[rev-vdW-DF2//r2SCAN+rVV10] initially bare InP(110), after adsorbing 10.9 I per nm², 1.47 nm² cell (remark: a rebuilt layer, which a real surface needn't reach; r2SCAN+rVV10 missed its lab check on level shifts): shift of the vacuum level from the unmodified surface, relative to the potential deep in the slab = 1.12 eV
[rev-vdW-DF2//r2SCAN+rVV10] 4H-SiC(0001):H (1 ML H on the top Si layer) after substitution of 1.0 H nm⁻² by Cl, 0.98 nm² surface cell (remark: on the hexagonally stacked one of this polytype's two terraces; r2SCAN+rVV10 missed its lab check on level shifts): shift of the vacuum level from the unmodified surface, relative to the potential deep in the slab = 0.15 eV
[r2SCAN+rVV10] clean GaN(10-10) surface after uptake of 2.0 H atoms/nm², 0.99 nm² surface cell: shift of the vacuum level from the unmodified surface, relative to the potential deep in the slab = -0.04 eV
[RPBE//r2SCAN+rVV10] I-covered Si(100) at 5.1 I atoms/nm², starting from the clean p(2×2) buckled-dimer surface, 1.18 nm² surface cell (remark: r2SCAN+rVV10 missed its lab check on level shifts): shift of the vacuum level from the unmodified surface, relative to the potential deep in the slab = 0.12 eV